Simulation summary

formula & symmetry & system & theory & remark & result \\
\hline
solid W(C5H4tBu)2H2 & - & molecular crystal, space group P-1, 2 formula units per primitive cell, hypothetical packing copied from the Mo analogue & PBE0-D4//rev-vdW-DF2 & the same calculation in rev-vdW-DF2 missed its lab check on differences between like compounds & static sublimation energy (no vibrations) 105.7 kJ/mol; sublimation enthalpy at 298 K (estimated as the static energy minus 2RT) 100.7 kJ/mol; D4 dispersion part of the static sublimation energy 119.7 kJ/mol \\
wurtzite aluminum nitride & P6$_3$mc, #186 & point defect Si$_{\mathrm{N}}$, net spin 2 μB at charge +3 and 3 μB at charge +2 & HISS & one charge is never the lowest (negative U); the spin is unsure; a lower electronic state was found; one vibration describes it poorly; such barriers missed their lab check, and real ones can be far lower & Marcus capture barrier (electron capture at charge +3) 0.79 eV; classical capture barrier from the configuration-coordinate curves (hole capture at charge +2) 0.01 eV; Marcus capture barrier (hole capture at charge +2) 0.01 eV \\
TiAlN$_2$ & I4$_1$/amd, #141 & migration of the O interstitial, at rest O takes a site of N and pushes that atom out, in the fastest direction, within the (001) plane & r2SCAN + harmonic transition-state theory & not checked against measurements; most of the impurity would be trapped at vacancies, so a measured diffusivity would be lower & log10 of the diffusivity in m²/s (100 °C) -38.8; log10 of the diffusivity in m²/s (400 °C) -24.6; log10 of the diffusivity in m²/s (800 °C) -18.1; activation energy of diffusion (Arrhenius slope at 400 °C) 2.35 eV; log10 of the diffusion prefactor D0 in m²/s (400 °C) -7.1 \\
1T-HfS2 & P-3m1 & interstitial Mo & r2SCAN+rVV10 with HSE06 band edges & a lower state may be missing & zero phonon line (electron capture at charge +3) 1.05 eV; relaxation energy (electron capture at charge +3) 0.32 eV; mean phonon energy (electron capture at charge +3) 22 meV; lower bound on the Huang Rhys factor (electron capture at charge +3) 14.9; classical barrier to nonradiative capture (electron capture at charge +3) 0.40 eV; emission width at 300 K (electron capture at charge +3) 0.31 eV \\
gas-phase dissociative electron attachment e⁻ + SiCl2(NMe2) → SiCl2 + NMe2⁻ & - & - & B2GP-PLYP-D3(BJ)//ωB97X-D3(BJ) & not checked against measurements & thermochemical threshold energy at 0 K 1.87 eV \\
monoclinic (P21/c) ZrO$_2$ with Nb on 12.5% of cation sites and N on 6.25% of anion sites & - & stress-free, one quasi-random Zr28Nb4O60N4 cell & r2SCAN+rVV10 & - & mean Bader charge of Nb 2.75 e; mean Bader charge of Zr 2.67 e; mean Bader charge of O -1.33 e; mean Bader charge of N -1.56 e \\
β-Si$_3$N$_4$(0001) with 6.0 Si-H/nm² and 6.0 NH/nm² & - & reaction Si-H* + HfCl4 → Si-HfCl3* + HCl, 1.50 nm² cell & HSE06-D3(BJ)//r2SCAN+rVV10 & not checked against measurements & reaction energy (from the separated reactants to the adsorbed products) 1.08 eV; reaction energy (from the separated reactants to the separated products) 1.30 eV; desorption energy of the gaseous product 0.22 eV \\
Pt on Nb(100) in pseudomorphic registry & - & - & r2SCAN+rVV10 & this method missed its lab check on wetting & energy per atom to add monolayer 1 from the unstrained bulk metal (negative if it wets) -1.56 eV; energy per atom to add monolayer 2 from the unstrained bulk metal -0.01 eV; energy per atom to add monolayer 3 from the unstrained bulk metal 0.32 eV; change in surface energy from the first monolayer, against the bulk metal -2.30 J/m²; binding energy per atom of the first monolayer against free atoms (positive if bound) 7.67 eV; energy per atom to bury the first monolayer under the substrate's top layer 0.85 eV \\
CH$_3$C(CH$_2$)OH adsorbate on Co(0001) & - & - & detailed balance with unit sticking on optB88-vdW//rev-vdW-DF2 & the same calculation in rev-vdW-DF2 missed its lab check on binding energies & log10 of the desorption rate constant in s⁻¹ (200 °C) 6.6; log10 of the desorption rate constant in s⁻¹ (300 °C) 8.6; log10 of the desorption rate constant in s⁻¹ (400 °C) 9.9 \\
α-cristobalite SiO2(101) with 4.9 single silanols per nm² & - & etch step (*CH2)2(*O)SiF + HF(g) + NH3(g) → (*CH2)(*O)SiF2 + *CH3 + NH3(g) (HF breaking the Si-C back bond, with NH3 as the proton's relay; CH2 in place of two of the site's O neighbours), 1.63 nm² cell & r2SCAN+rVV10 & the saddle covers only a later part of the step & Si-F distance at the transition state (a bond that the reaction forms) 1.67 Å; N-H distance at the transition state (a bond that the reaction forms) 1.01 Å; C-H distance at the transition state (a bond that the reaction forms) 1.48 Å; F-H distance at the transition state (a bond that the reaction breaks) 5.12 Å; N-H distance at the transition state (a bond that the reaction breaks) 1.25 Å; Si-C distance at the transition state (a bond that the reaction breaks) 2.44 Å \\
wurtzite Al$_{0.67}$Sc$_{0.33}$N with 8.33% Y on the cation sublattice & - & (0001) film at -1% biaxial strain, one quasi-random Al28Sc16Y4N48 cell, single domain & LDA & not checked against measurements & piezoelectric constant e33 2.58 C/m²; piezoelectric constant e31 -0.78 C/m²; piezoelectric constant e15 -0.37 C/m²; piezoelectric constant e31,f of a clamped film -2.60 C/m² \\
reaction of [Hf(OH)$_4$(H$_2$O)$_2$] with C$_2$H$_6$O$_2$ in water to give [Hf(C$_2$H$_5$O$_2$)(OH)$_3$(H$_2$O)] and 2 H$_2$O & - & ligand, in any protonation state: ethylene glycol & r2SCAN-D4/SMD//B3LYP-D4 with no outer waters & not checked against measurements, and ωB97M-V/SMD's mean absolute error on binding constants is 8.1 log units & log10 of the equilibrium constant at 25 °C 1.1 \\